## Mg3ZnSn2O8 (space group Pm)
DFT (PBE) results
hole mass (harmonic mean over directions): 3.642 m_e
energy of mixing from Mg2SnO4 and Zn2SnO4 in the Pbam structure: 8.490 meV/atom

## ordered AlSb0.5P0.5 (space group P-4m2)
DFT (PBE) results
hole mass (harmonic mean over directions): 0.242 m_e

## In2AlGaO6 (space group Cm)
PBE+D3(BJ) results
remark: doubtful
hole mass (harmonic mean over directions): 3.445 m_e

## LiCa3MgB3N6 (space group R-3m)
DFT (PBEsol) results
hole mass (harmonic mean over directions): 0.778 m_e
shear modulus (Hill average): 49.47 GPa
Young's modulus (Hill average): 126.4 GPa
highest zone-centre vibration of the computed cell: 1762 cm⁻¹
Poisson's ratio (Hill average): 0.278
longitudinal speed of sound in a polycrystal: 7.725 km/s

## Y2In2Sc4AlGa3N12 (space group C2)
DFT (PBE) results
hole mass (harmonic mean over directions): 0.479 m_e
energy of mixing from YInSc2Al2N6 and YInSc2Ga2N6 in the C2 structure: -3.053 meV/atom

## SnZnS2 (space group R3m), freestanding sheet, 1 layer
rev-vdW-DF2 results
remark: doubtful
hole mass (harmonic mean over directions): 2.026 m_e

## MgCdSe2O8 (space group C2/m)
PBE+D3 results
hole mass (harmonic mean over directions): 1.855 m_e

## As2Se3 (space group P21/c), freestanding sheet, 3 layers
DFT (r2SCAN) results
hole mass (harmonic mean over directions): 0.381 m_e

## Bi2Te2S (space group R3m), freestanding sheet, 2 layers
DFT (LDA) results
hole mass (harmonic mean over directions): 0.291 m_e

## Zn5S3SeTe (space group Imm2)
DFT (PBE) results
remark: doubtful
hole mass (harmonic mean over directions): 0.495 m_e

## ordered HfSe1.5S0.5 (space group Cm)
r2SCAN+rVV10 results
hole mass (harmonic mean over directions): 0.337 m_e

## YSc2AlN4 (space group I-4m2)
DFT (LDA) results
remark: doubtful: the gap is so narrow that the bands may be inverted
hole mass (harmonic mean over directions): 0.297 m_e

## ordered InSe0.5S0.5 (space group C2/m)
PBE+D3(BJ) results
hole mass (harmonic mean over directions): 0.276 m_e

## Al2InGaP4 (space group P-42m)
DFT (PBEsol) results
hole mass (harmonic mean over directions): 0.278 m_e
highest zone-centre vibration of the computed cell: 422.8 cm⁻¹
energy of mixing from In3GaP4 and Al3GaP4 in the P-43m structure: 7.353 meV/atom

## In3GaSc2N6 (space group Cm)
AM05 results
hole mass (harmonic mean over directions): 0.466 m_e

## Al7GaTe3Se3S2 (space group Pm)
PBE+D3(BJ) results
hole mass (harmonic mean over directions): 0.327 m_e
energy of mixing from Ga8Te3Se3S2 and Al8Te3Se3S2 in the Pm structure: -4.474 meV/atom

## Cr2ICl2Br3, sheet
DFT (LDA) results
hole mass (harmonic mean over directions): 3.626 m_e
largest spin moment on one atom: 3.156 μB

## Li2Sr2CTe (space group Pmn21)
DFT (PBEsol) results
hole mass (harmonic mean over directions): 0.450 m_e

## W2TeSSe2 (space group Pm)
DFT (r2SCAN) results
hole mass (harmonic mean over directions): 0.893 m_e

## Ge2NBr (space group Pmn21)
rev-vdW-DF2 results
remark: doubtful
hole mass (harmonic mean over directions): 1.299 m_e

## rhombohedral GeSe (space group R3m), sheet, 2 layers
DFT (LDA) results
hole mass (harmonic mean over directions): 1.213 m_e

## NaLi3Nb4O12 (space group C2)
DFT (r2SCAN) results
remark: doubtful
hole mass (harmonic mean over directions): 3.098 m_e

## CaCo2S4 (space group Fd-3m)
SCAN results
hole mass (harmonic mean over directions): 4.407 m_e

## Sn2BiNbO6 (space group R3), freestanding sheet, 1 layer
MS2 results
hole mass (harmonic mean over directions): 2.134 m_e

## γ-GaSe (space group R3m), sheet, 1 layer
r2SCAN+D3(BJ) results
hole mass (harmonic mean over directions): 3.046 m_e

## Sr4HfZrTi2O12 (space group I4/mmm)
DFT (LDA) results
remark: doubtful
hole mass (harmonic mean over directions): 1.269 m_e

## BaLi2GeSe4 (space group I-42m)
DFT (PBEsol) results
hole mass (harmonic mean over directions): 0.667 m_e
shear modulus (Hill average): 18.62 GPa
Young's modulus (Hill average): 47.72 GPa
highest zone-centre vibration of the computed cell: 317.9 cm⁻¹
Poisson's ratio (Hill average): 0.281
longitudinal speed of sound in a polycrystal: 3.689 km/s

## ordered Sb2S1.5Te1.5 (space group Cm), freestanding sheet, 2 layers
PBE+D3(BJ) results
hole mass (harmonic mean over directions): 0.459 m_e

## K5SrCaP3 (space group I-4m2)
DFT (PBEsol) results
hole mass (harmonic mean over directions): 0.655 m_e

## Cs2AgAuO2 (space group Fmmm)
PBE+D3(BJ) results
remark: doubtful
hole mass (harmonic mean over directions): 3.314 m_e

## Tl2SrPbI6 (space group C2/m)
GLLB-SC results
remark: doubtful
hole mass (harmonic mean over directions): 1.579 m_e

## SiSSe (space group P3m1), freestanding sheet, 1 layer
DFT (LDA) results
remark: doubtful
hole mass (harmonic mean over directions): 0.383 m_e